First-principles data

- F-43m GaSb(110) with a P6₃/mmc BN(0001) overlayer: r2SCAN+rVV10 with HSE06 band edges hole barrier from BN into GaSb -2.12 eV, electron barrier from GaSb into BN 2.78 eV
- F-43m ZnSe(110) on F-43m GaAs(110): r2SCAN+rVV10 separation work 1.34 J/m^2, shortest nearest-neighbor distance across the interface 2.41 Å, dipole potential step across the interface -0.0188 eV
- Al₃Pt gate on a-HfO₂: r2SCAN with HSE06 band edges (remark: a learned potential made the glass; doubtful) Schottky barrier to the valence band 4.40 eV
- 1L-MgAl₂S₄/1L-SnSe₂: r2SCAN+rVV10 with HSE06 band edges (remark: this method failed a lab check: barrier for holes) hole barrier from SnSe₂ into MgAl₂S₄ -0.561 eV
- Pnma InSbS3(001) on C2/c Al2Ge2O7(100): r2SCAN+rVV10 with HSE06 band edges hole barrier from InSbS₃ into Al₂Ge₂O₇ 2.78 eV, electron barrier from Al₂Ge₂O₇ into InSbS₃ -0.723 eV
- Fm-3m TiN(100) on R-3 BaSnF₆(11-20): r2SCAN+rVV10 with HSE06 band edges (remark: this method failed a lab check: a barrier's change between two metals on one substrate) Schottky barrier to the conduction band 1.01 eV, Schottky barrier to the valence band 6.74 eV
- MnFe4CoRh2 (space group P4mm): DFT (r2SCAN) volume per atom 12.7 Å³ per atom
- I4/mmm Sr₂TiO₄(001) with a Fm-3m K₂O(111) overlayer: r2SCAN+rVV10 with HSE06 band edges hole barrier from K₂O into Sr₂TiO₄ 1.19 eV, electron barrier from Sr₂TiO₄ into K₂O 0.875 eV
- Pm-3m CsCl(110) on Fm-3m BaS(100): r2SCAN+rVV10 with HSE06 band edges hole barrier from CsCl into BaS -1.88 eV, electron barrier from BaS into CsCl 1.64 eV
- Fm-3m PtIn₂(111) on F-43m ZnSe(111)A, lattice match 2: r2SCAN+rVV10 with HSE06 band edges (remark: this method failed a lab check: a barrier's change between two metals on one substrate) Schottky barrier to the conduction band 1.16 eV, Schottky barrier to the valence band 1.18 eV
- P3121 Te(10-10) on R3m ZrCl2(0001): r2SCAN+rVV10 with HSE06 band edges hole barrier from Te into ZrCl₂ -0.196 eV, electron barrier from ZrCl₂ into Te -1.15 eV
- Pm-3m ScAl3(110) on P4/mcc NbTe4(100): r2SCAN+rVV10 separation work 1.31 J/m^2, shortest nearest-neighbor distance across the interface 2.57 Å, work function difference (ScAl₃ minus NbTe₄) -1.39 eV
- Pmmn Ag₃Sn(001) on P4₂/mnm SnO₂(101): r2SCAN+rVV10 with HSE06 band edges (remark: this method failed a lab check: a barrier's change between two metals on one substrate) Schottky barrier to the conduction band 0.0337 eV, Schottky barrier to the valence band 2.82 eV
- R-3 SbI₃(0001) with a R-3m CdCl₂(0001) overlayer: r2SCAN+rVV10 with HSE06 band edges hole barrier from CdCl₂ into SbI₃ -2.59 eV, electron barrier from SbI₃ into CdCl₂ 0.0845 eV
- Pm-3m FeCo(110) on Fm-3m Na2Te(110): r2SCAN+rVV10 with HSE06 band edges (remark: this method failed a lab check: a barrier's change between two metals on one substrate) Schottky barrier to the conduction band 0.229 eV, Schottky barrier to the valence band 2.49 eV
- P6₃/mmc K₃Bi(0001) with a P-3m1 Mg₃Sb₂(0001) overlayer: r2SCAN+rVV10 with HSE06 band edges hole barrier from Mg₃Sb₂ into K₃Bi -0.461 eV, electron barrier from K₃Bi into Mg₃Sb₂ -0.114 eV